Crystal & Space group & System & Theory & Result \\
\hline
K3HgInTeS3 & P21/c & (011) surface & r2SCAN & specific surface energy 0.20 J/m^2 \\
KNb2O5 & Pnma & - & r2SCAN & incompressibility 66 GPa \\
AgTh2Nb3O12 & C2/c & - & r2SCAN & heat of formation -3.10 eV/atom \\
orthorhombic ordered HfGe0.5Si1.5 & Pmmn & hydrogen interstitial defect & r2SCAN & binding energy (BE) of one additional H atom -1.16 eV; relaxation volume of one H interstitial 3.6 Å^3; change in total magnetic moment of the cell on adding one H atom 0.00 Bohr magnetons \\
tetragonal Nb6Ba4O13 & I4/mmm & - & r2SCAN & Wulff-averaged surface energy 0.83 J/m^2; surface area fraction of the dominant form on the equilibrium crystal shape 56 %; Wulff shape flatness 2.58; elongation ratio of the Wulff shape 1; ECS sphericity 0.76; 5 nm particle formation energy -2.765 eV/atom \\
trigonal thallous tungstate (Tl2WO4) & P-3m1 & - & r2SCAN & total magnetic moment per atom 0.00 μ_B/atom \\
hexagonal Ga2IrCa3Ba3 & P-62m & - & r2SCAN & incompressibility 26 GPa \\
orthorhombic Ga3Te2Se & Cmcm & - & r2SCAN+rVV10 & incompressibility 27 GPa \\